Calculated properties

Q: What does r2SCAN+rVV10 give for the band of the O-H stretch of OH bonded to Hf (one mode per cell) at the reacting site after the step Hf-O-H* + TiCl4 → Hf-O-TiCl3* + HCl (earlier: HfCl4 binds at O-H and loses Cl as HCl, then H2O replaces the grafted group's Cl with OH, releasing HCl (three times)) on α-cristobalite SiO2(101) with 4.9 single silanols per nm² (1.6 nm² cell) (remark: not checked against measurements; the product may have lower forms)?
A: The per-cell infrared absorption intensity for light polarized normal to the surface is 31 km/mol.

Q: What does GGA-PBEsol give for the band of the skeletal bend at C bonded to three C and Hf (mixed with the skeletal bend at CH bonded to two C and Hf; the higher in wavenumber of 2 such; 2 modes per cell) at the reacting site after the step Si-H* + Hf(MeCp)2Me(OMe) → Si-Hf(MeCp)2(OMe)* + CH4 on 2×1-reconstructed (100) face of silicon with one hydrogen atom chemisorbed on every dimer atom (cell area 1.2 nm²) (remark: not checked against measurements; the product may have lower forms)?
A: The per-cell infrared absorption intensity for light polarized normal to the surface is 0.0 km/mol.

Q: What does r2SCAN+rVV10 give for the band of the Sn-O stretch of O bonded to Hf and two Sn (mixed with the skeletal bend at Hf bonded to three Cl and three O; skeletal bend at Sn bonded to six O; one mode per cell) at the reacting site after the step HfCl4 → HfCl3* + Cl* on bare rutile SnO₂(110) (cell area 1.3 nm²) (remark: not checked against measurements; the product may have lower forms; less sure, as it couples to atoms that were held)?
A: The per-cell infrared absorption intensity for light polarized normal to the surface is 34 km/mol.

Q: What does GGA-PBEsol give for the band of the antisymmetric deformation of CH3 bonded to Si (6 modes per cell) at the reacting site after the step SiMe3(NMe2) → SiMe3* + NMe2* on bare hexagonal-structure La₂O₃(0001) slab (cell area 1.2 nm²) (remark: not checked against measurements; the product may have lower forms; rough, from few k-points)?
A: The infrared intensity per cell, sum of the two in-plane polarizations is 29 km/mol.

Task: estimate the r2SCAN+rVV10 result for the band of the symmetric Rh-F stretch of F bonded to three Rh (one mode per cell) at the reacting site after the step MoF6 → MoF5* + F* on Rh(111) (clean) (cell area 1.0 nm²) (remark: not checked against measurements; the product may have lower forms).
Answer: per-cell infrared absorption intensity for light polarized normal to the surface 5.5 km/mol

Task: estimate the rev-vdW-DF2 result for the band of the rock of NH2 bonded to Si (2 modes per cell) at the reacting site after the step N-H* + Si(nPr)(OMe)3 → N-Si(nPr)(OMe)2* + MeOH on β-Si₃N₄(0001) with surface densities of 6.0 nm⁻² for NH₂ and 6.0 nm⁻² for NH (cell area 1.5 nm²) (remark: not checked against measurements; the product may have lower forms).
Answer: per-cell infrared absorption intensity for light polarized normal to the surface 24 km/mol

Task: estimate the GGA-PBEsol result for the band of the antisymmetric Ga-N stretch of N bonded to three Ga and Mo (mixed with the Ga-N stretch of N bonded to three Ga and Mo; the 2nd highest in wavenumber of 3 such; one mode per cell) at the reacting site after the step MoO2Cl2 → MoO2Cl* + Cl* on bare GaN(101̄0) (cell area 1.0 nm²) (remark: not checked against measurements; the product may have lower forms).
Answer: per-cell infrared absorption intensity for light polarized normal to the surface 17 km/mol

Q: What does GGA-PBEsol give for the band of the bend of CH bonded to two C and Hf (mixed with the C-C stretch of CH bonded to two C and Hf; the 3rd highest in wavenumber of 6 such; 4 modes per cell) at the reacting site after the step O-H* + HfCp2Cl2 → O-Hf(C5H5)2Cl* + HCl on hydroxyl-terminated monoclinic HfO₂(1̄11) with 2.3 terminal and 2.3 bridged OH per nm² (cell area 1.3 nm²) (remark: not checked against measurements; the product may have lower forms)?
A: The per-cell infrared absorption intensity for light polarized normal to the surface is 2.3 km/mol.

Task: estimate the rev-vdW-DF2 result for the band of the bend of CH bonded to two C and Ir (the 5th highest in wavenumber of 5 such; 3 modes per cell) at the reacting site after the step RuCp2 → Ru(C5H5)* + C5H5* on Ir(111) (clean) (cell area 1.0 nm²) (remark: not checked against measurements; the product may have lower forms).
Answer: per-cell infrared absorption intensity for light polarized normal to the surface 3.3 km/mol

Task: estimate the GGA-PBEsol result for the band of the skeletal bend at C bonded to two C, N and two W (mixed with the skeletal bend at W bonded to N and 10 W; the 2nd highest in wavenumber of 3 such; one mode per cell) at the reacting site after the step aniline → NHPh* + H* (aniline dissociates at a bond to H) on bare W(110) (1.1 nm² cell) (remark: not checked against measurements; the product may have lower forms).
Answer: per-cell infrared absorption intensity for light polarized normal to the surface 0.1 km/mol

Q: What does rev-vdW-DF2 give for the band of the antisymmetric C-H stretch of CH3 bonded to C (4 modes per cell) at the reacting site before the step O-AlMe(OiPr)* + H2O → O-Al(OH)(OiPr)* + CH4 (earlier: AlMe2(OiPr) monomer binds at O-H and loses Me as CH4) on a-InGaZnO₄ with 6.9 surface OH sites per nm² (cell area 1.2 nm²) (remark: not checked against measurements; one small patch, and a learned potential made the glass)?
A: The per-cell infrared absorption intensity for light polarized normal to the surface is 10 km/mol.

Task: estimate the rev-vdW-DF2 result for the band of the C-C stretch of CH bonded to two C and Ru (mixed with the bend of CH bonded to two C and Ru; the 3rd highest in wavenumber of 3 such; one mode per cell) at the reacting site before the step C5H5* → C5H4* + H* (earlier: Cp is adsorbed alone) on Ru(0001) (clean) (cell area 1.0 nm²) (remark: not checked against measurements).
Answer: per-cell infrared absorption intensity for light polarized normal to the surface 0.0 km/mol

Task: estimate the rev-vdW-DF2 result for the band of the bend of CH bonded to two C and Ru (the 2nd highest in wavenumber of 6 such; one mode per cell) at the reacting site after the step RuCp2 → Ru(C5H5)* + C5H5* on Cu(111) (clean) (cell area 0.9 nm²) (remark: not checked against measurements; the product may have lower forms).
Answer: per-cell infrared absorption intensity for light polarized normal to the surface 0.0 km/mol

Task: estimate the rev-vdW-DF2 result for the band of the antisymmetric deformation of CH3 bonded to N (mixed with the umbrella of CH3 bonded to N; 17 modes per cell) at the reacting site after the step Hf(NMe2)4 → Hf(NMe2)3* + NMe2* on bare AlN(10-10) (0.9 nm² cell) (remark: not checked against measurements; the product may have lower forms).
Answer: per-cell infrared absorption intensity for light polarized normal to the surface 20 km/mol

Task: estimate the r2SCAN+rVV10 result for the band of the bend of CH bonded to two C (the 3rd highest in wavenumber of 3 such; one mode per cell) at the reacting site after the step aniline → NHPh* + H* (aniline dissociates at a bond to H) on bare Co(0001) (0.8 nm² cell) (remark: not checked against measurements; the product may have lower forms).
Answer: per-cell infrared absorption intensity for light polarized normal to the surface 3.0 km/mol

Q: What does r2SCAN+rVV10 give for the band of the umbrella of CH3 bonded to Si (3 modes per cell) at the reacting site after the step S-H* + SiMe3(NMe2) → S-SiMe3* + HNMe2 on H₂S-covered zinc-blende ZnS(110) (one molecule per topmost Zn, degree of dissociation into SH and H equal to 1/3) (cell area 1.2 nm²) (remark: not checked against measurements; the product may have lower forms)?
A: The per-cell infrared absorption intensity for light polarized normal to the surface is 12 km/mol.

Task: estimate the GGA-PBEsol result for the band of the skeletal bend at Ge bonded to three Ge and N (mixed with the motion of the slab's own bonds; skeletal bend at N bonded to two C and Ge; one mode per cell) at the reacting site after the step Hf(NMe2)4 → Hf(NMe2)3* + NMe2* on bare Ge(100), with buckled dimers (p(2×2)) (1.3 nm² cell) (remark: not checked against measurements; another conformer than in r2SCAN+rVV10; the product may have lower forms).
Answer: per-cell infrared absorption intensity for light polarized normal to the surface 0.2 km/mol